Computed values

We ran r2SCAN on an O atom (bonded to 1 In and 3 Zn; 3.34 Å from the defect) at an O vacancy holding one H (charge +1; as H on metal; the missing O was bonded to 2 Ga and 1 Zn; nearest metals Ga at 1.8 Å, Ga at 2.0 Å, Zn at 2.7 Å, Zn at 2.9 Å and Zn at 3.2 Å) in amorphous InGaZnO4 (cooled at 3 K/ps) (remark: such values missed their lab check; a learned potential made the glass) and found that its ¹⁷O QCC (C_Q) is 0.89 MHz and its EFG asymmetry parameter η is 0.77.